Simulation summary

Q: What does HSE give for C₁₁H₁₁ClN₂O₃ in P-1?
A: The calculated least direct gap is 3.84 eV and the calculated band gap with spin-orbit coupling is 3.80 eV.

Q: What does HSE give for BaMgSn in Pnma?
A: The calculated least direct gap is 0.29 eV, the calculated band gap with spin-orbit coupling is 0.09 eV and the calculated least direct gap with spin-orbit coupling is 0.18 eV.

Task: estimate the HSE result for MnO₂₄P₆Zr₄ in R-3.
Answer: calculated least direct gap 5.81 eV

Q: What does HSE give for Br₆Cs₂Re in Fm-3m?
A: The calculated least direct gap is 2.87 eV.

Q: What does HSE give for BrClCr in Cm?
A: The calculated least direct gap is 3.25 eV.

Q: What does HSE give for RbKAl2Br8 in R-3?
A: The calculated least direct gap is 5.63 eV, the calculated band gap with spin-orbit coupling is 5.50 eV and the calculated least direct gap with spin-orbit coupling is 5.50 eV.

Q: What does HSE give for MnCr2VO6 in P1?
A: The calculated least direct gap is 1.93 eV.

Q: What does HSE give for Li₂NpO₄ in Imma?
A: The calculated least direct gap is 3.46 eV.

Task: estimate the HSE result for InMg₂O₆Pa in R3.
Answer: calculated least direct gap 5.18 eV, calculated band gap with spin-orbit coupling 4.90 eV and calculated least direct gap with spin-orbit coupling 5.01 eV

Q: What does HSE give for CsSe₂Yb in P6₃/mmc?
A: The calculated least direct gap is 1.71 eV.

Q: What does HSE give for Ca₂F₆Hg in Immm?
A: The calculated least direct gap is 5.10 eV, the calculated band gap with spin-orbit coupling is 4.91 eV and the calculated least direct gap with spin-orbit coupling is 4.94 eV.

Q: What does HSE give for As₂OS₂ in P-1?
A: The calculated least direct gap is 2.13 eV and the calculated band gap with spin-orbit coupling is 2.12 eV.

Task: estimate the HSE result for CuPu₂S₄Tl in Cmcm.
Answer: calculated least direct gap 1.55 eV

Q: What does r²SCAN+U give for AcO₆PuSc in P-31c?
A: The calculated least direct gap is 1.32 eV and the calculated band gap with spin-orbit coupling is 1.03 eV.

Q: What does HSE give for Cu₂Na₂O₁₁Si₄ in P-1?
A: The calculated least direct gap is 4.65 eV.

Q: What does HSE give for RaLaCuS3 in Cmcm?
A: The calculated least direct gap is 2.58 eV, the calculated band gap with spin-orbit coupling is 2.32 eV and the calculated least direct gap with spin-orbit coupling is 2.58 eV.

Task: estimate the HSE result for Cs2SrH4 in I4/mmm.
Answer: calculated least direct gap 3.84 eV and calculated band gap with spin-orbit coupling 3.83 eV

Task: estimate the HSE result for Br₈In₃MnTl₃ in R-3m.
Answer: calculated least direct gap 2.36 eV and calculated band gap with spin-orbit coupling 2.23 eV

Task: estimate the HSE result for K2CoSi3O8 in P1.
Answer: calculated least direct gap 4.51 eV

Task: estimate the HSE result for NpRb₃Se₈Y₃ in R-3m.
Answer: calculated least direct gap 2.49 eV

Task: estimate the HSE result for Ba(XeF2)5(AsF6)2 in Fmmm.
Answer: calculated least direct gap 4.80 eV, calculated band gap with spin-orbit coupling 4.51 eV and calculated least direct gap with spin-orbit coupling 4.66 eV

Q: What does r²SCAN+U give for Ba2InUO6 in I4/m?
A: The calculated least direct gap is 2.64 eV and the calculated band gap with spin-orbit coupling is 2.45 eV.

Task: estimate the HSE result for MgCoMn3O8 in R-3m.
Answer: calculated least direct gap 2.35 eV

Q: What does HSE give for AlLa₃O₆ in Cmc2₁?
A: The calculated least direct gap is 5.85 eV and the calculated band gap with spin-orbit coupling is 5.80 eV.

Task: estimate the r²SCAN+rVV10 result for C9H10BF4NO2 in P-1.
Answer: calculated least direct gap 3.01 eV

Q: What does HSE give for RbPbPmCl6 in P-31c (remark: 4f levels left out)?
A: The calculated least direct gap is 5.70 eV.

Q: What does HSE give for C10H14Cl2F5N3Ti in C2/c?
A: The calculated least direct gap is 3.26 eV and the calculated band gap with spin-orbit coupling is 3.26 eV.

Q: What does r²SCAN give for CaCs₂Nb₂O₇ in I4/mmm?
A: The calculated least direct gap is 2.59 eV.

Task: estimate the HSE result for Cr₂O₈PbRb₂ in R-3m.
Answer: calculated least direct gap 3.86 eV, calculated band gap with spin-orbit coupling 3.42 eV and calculated least direct gap with spin-orbit coupling 3.63 eV

Q: What does HSE give for K₂S₂SeSi in C2/m?
A: The calculated least direct gap is 3.62 eV and the calculated band gap with spin-orbit coupling is 3.33 eV.

Q: What does r²SCAN give for Ge₂O₈TaY in I-4m2?
A: The calculated least direct gap is 4.43 eV and the calculated band gap with spin-orbit coupling is 4.13 eV.

Q: What does HSE give for Cs₂CuI₆Pu in C2/m?
A: The calculated least direct gap is 2.59 eV.